amorphous indium zinc oxide with an atomic In:Zn ratio of 1:5, O atom (bonded to 4 Zn; 2.53 Å from the defect) at interstitial H (charge -1; as H on metal; nearest metals Zn at 1.6 Å, Zn at 1.6 Å, Zn at 2.6 Å, Zn at 2.7 Å and Zn at 2.9 Å) by LAK on r2SCAN geometries (remark: such values missed their lab check; a learned potential made the glass; the structure isn't a minimum in HSE06; usually not the lowest form at this charge; includes a lasting rearrangement of the glass) → oxygen-17 quadrupolar coupling C_Q 2.55 MHz
elementary step CpAl(CH3CH(CH2)CH3)2* → CpAl(CH3CH(CH2)CH3)* + CH3CH(CH2)CH3* over RuAl(110) with mixed Al/Ru termination by harmonic transition-state theory on r2SCAN+rVV10//rev-vdW-DF2 (remark: the same calculation in rev-vdW-DF2 missed its lab check on barriers; the barrier may be too low, as DFT didn't follow the whole path; the slab's lower magnetic state isn't used) → log₁₀ of the surface reaction probability per collision from the gas phase at 300 °C 0.0
(111)-oriented germanium in which every top surface atom carries one H atom, etch step (*Ge)SiCl3 + HF(g) → *GeH + SiCl3F(g) (HF breaking the last Si-Ge back bond), simulation cell of 1.25 nm² by r2SCAN+rVV10 (remark: its k-points omit Γ, so the gap may be too wide) → lowest unoccupied eigenvalue of the reacted slab, referenced to the vacuum level, with no gas-phase products present -3.20 eV
surface dissociation step SiF3N(CH3)2* + * → SiF2N(CH3)2* + F* on Si/Ti-terminated Ti5Si3(0001) by RPBE//rev-vdW-DF2 (remark: the program warned about an electronic state; the barrier may be too low, as DFT didn't follow the whole path) → reaction barrier measured from the adsorbed reactant 0.08 eV, transition-state energy relative to the gas-phase reactant -0.60 eV